Calculated properties

- AgInTeSe [I212121], holes: r2SCAN + spin-orbit coupling (remark: The undoped crystal's own electrons and holes change the coefficient by 10 μV/K or more up to 10¹⁸ per cm³ at 600 K and up to 10¹⁹ at 900 K, and the second set's often at heavier doping and lower temperature too. Those values, of which some even have their sign reversed, hang on the gap, and on giving electrons and holes the same relaxation time. r2SCAN usually makes a gap too narrow. HSE06 gives these bands a gap of 0.81 eV) (PF/τ)_max (300 K) 5.9 ×10¹⁰ W/(m K² s), (PF/τ)_max (600 K) 18 ×10¹⁰ W/(m K² s), (PF/τ)_max (900 K) 33 ×10¹⁰ W/(m K² s)
- NaInSe₂ [R3̄m], p-type conduction: r2SCAN + spin-orbit coupling (PF/τ)_max (300 K) 35 ×10¹⁰ W/(m K² s), (PF/τ)_max (600 K) 69 ×10¹⁰ W/(m K² s), (PF/τ)_max (900 K) 96 ×10¹⁰ W/(m K² s)
- K2TiS3 [C2/c], electrons: HSE06 + spin-orbit coupling (PF/τ)_max (300 K) 17 ×10¹⁰ W/(m K² s), (PF/τ)_max (600 K) 27 ×10¹⁰ W/(m K² s), (PF/τ)_max (900 K) 31 ×10¹⁰ W/(m K² s)
- SrAgAs [P6₃/mmc], p-type conduction: r2SCAN + spin-orbit coupling (remark: The undoped crystal's own electrons and holes change the coefficient by 10 μV/K or more up to 10¹⁸ per cm³ at 300 K, up to 10¹⁹ at 600 K and up to 10¹⁹ at 900 K, and the second set's often at heavier doping and lower temperature too. Those values, of which some even have their sign reversed, hang on the gap, and on giving electrons and holes the same relaxation time. r2SCAN usually makes a gap too narrow. HSE06 gives these bands a gap of 0.32 eV) (PF/τ)_max (300 K) 4.5 ×10¹⁰ W/(m K² s), (PF/τ)_max (600 K) 13 ×10¹⁰ W/(m K² s), (PF/τ)_max (900 K) 23 ×10¹⁰ W/(m K² s)
- CdInPSe [R3m], electrons: HSE06 + spin-orbit coupling (PF/τ)_max (300 K) 1.2 ×10¹⁰ W/(m K² s), (PF/τ)_max (600 K) 3.3 ×10¹⁰ W/(m K² s), (PF/τ)_max (900 K) 5.9 ×10¹⁰ W/(m K² s)
- BaF₄ [P2₁/m], p-type conduction: r2SCAN + spin-orbit coupling (PF/τ)_max (300 K) 79 ×10¹⁰ W/(m K² s), (PF/τ)_max (600 K) 100 ×10¹⁰ W/(m K² s), (PF/τ)_max (900 K) 100 ×10¹⁰ W/(m K² s)
- aluminum monoselenide [P6₃/mmc], conduction electrons: HSE06 + spin-orbit coupling (PF/τ)_max (300 K) 12 ×10¹⁰ W/(m K² s), (PF/τ)_max (600 K) 35 ×10¹⁰ W/(m K² s), (PF/τ)_max (900 K) 58 ×10¹⁰ W/(m K² s)
- InSbS [Cm], conduction electrons: r2SCAN + spin-orbit coupling (remark: The undoped crystal's own electrons and holes change the coefficient by 10 μV/K or more up to 10¹⁸ per cm³ at 900 K, and the second set's often at heavier doping and lower temperature too. Those values hang on the gap, and on giving electrons and holes the same relaxation time. r2SCAN usually makes a gap too narrow. HSE06 gives these bands a gap of 1.22 eV) peak τ-scaled power factor σS²/τ at room temperature under the constraint abs(S) ≥ 100 μV K⁻¹ 4.3 ×10¹⁰ W/(m K² s), peak τ-scaled power factor σS²/τ at 600 K under the constraint abs(S) ≥ 100 μV K⁻¹ 25 ×10¹⁰ W/(m K² s)
- KInTe₂ [I4/mcm], conduction electrons: r2SCAN + spin-orbit coupling (PF/τ)_max (300 K) 13 ×10¹⁰ W/(m K² s), (PF/τ)_max (600 K) 31 ×10¹⁰ W/(m K² s), (PF/τ)_max (900 K) 45 ×10¹⁰ W/(m K² s)
- Ba2SiP2 [P21/c], holes: HSE06 + spin-orbit coupling peak τ-scaled power factor σS²/τ at room temperature under the constraint abs(S) ≥ 100 μV K⁻¹ 3.4 ×10¹⁰ W/(m K² s)
- rhombohedral potassium niobium oxide, conduction electrons: r2SCAN + spin-orbit coupling (PF/τ)_max (300 K) 21 ×10¹⁰ W/(m K² s), (PF/τ)_max (600 K) 60 ×10¹⁰ W/(m K² s), (PF/τ)_max (900 K) 96 ×10¹⁰ W/(m K² s)
- TbMoO₄Cl [C2/m], conduction electrons: hybrid DFT (HSE06) (PF/τ)_max (300 K) 4.7 ×10¹⁰ W/(m K² s), (PF/τ)_max (600 K) 12 ×10¹⁰ W/(m K² s), (PF/τ)_max (900 K) 17 ×10¹⁰ W/(m K² s)